Calculated properties

crystal	symmetry	theory	result
orthorhombic Ba2Ag2Au3	No. 63	r²SCAN	mean Bader charge on barium atoms 1.34 e; mean Bader charge on silver atoms -0.16 e; mean Bader charge on gold atoms -0.78 e
MgAgAl	Imma	r²SCAN	average Bader volume of Mg 6.9 Å3; average Bader volume of Ag 28.7 Å3; average Bader volume of Al 18.6 Å3
monoclinic Ag3CuF6	No. 14	r2SCAN shifted to the HSE06 gap	calculated E_onset − Eg 0.04 eV; direct absorption onset at α = 10 μm⁻¹ 1.66 eV; 589 nm absorption coefficient due to k-conserving transitions 62 per μm; limiting efficiency of a 0.5-micrometre-thick solar cell based on the direct absorption spectrum 29.1 %
antiperovskite Sc3InN	Pm-3m	r²SCAN	Drude plasma frequency 2.96 eV; rms band velocity at the Fermi level 3.54 ×10⁵ m/s; figure of merit ρ0λ 19.9 ×10⁻¹⁶ Ω m²
BaSr2(AsO4)2	R-3m	r²SCAN	electron effective mass m* 0.43 mₑ
Cs2HgTeBr6	Fm-3m	r2SCAN+rVV10	Cs 5p orbital occupancy per atom 6.0; EF-referenced center of mass of the occupied Cs 5p partial DOS -9.30 eV; Hg 5d orbital occupancy per atom 10; EF-referenced center of mass of the occupied Hg 5d partial DOS -6.97 eV; Te 5s orbital occupancy per atom 2.0; EF-referenced center of mass of the occupied Te 5s partial DOS -12.41 eV
monoclinic KHTeOF4	No. 4	r²SCAN	elastic constant C46 -0.9 GPa
monoclinic CuIn5Se8	No. 5	r2SCAN+rVV10	elastic constant C44 25.4 GPa; elastic constant C55 9.4 GPa; elastic constant C66 25.3 GPa; elastic constant C15 -0.3 GPa; elastic constant C25 0.0 GPa; elastic constant C35 0.4 GPa
hexagonal Fe3Al9Si	No. 194	r²SCAN	electronic density of states at the Fermi level N(EF) 0.41 per eV per atom
triclinic C12H13CdCl2N5	No. 2	r2SCAN+rVV10	bulk modulus K 16 GPa
monoclinic C6H6O2S	No. 14	r2SCAN+rVV10	average Bader volume of C 9.7 Å3; average Bader volume of H 5.4 Å3; average Bader volume of O 14.8 Å3; average Bader volume of S 30.5 Å3
Li3Sc3TiS8	R-3m	r²SCAN	NN Ti–S separation 2.46 angstrom; NN Sc–S separation 2.57 angstrom; NN Li–S separation 2.63 angstrom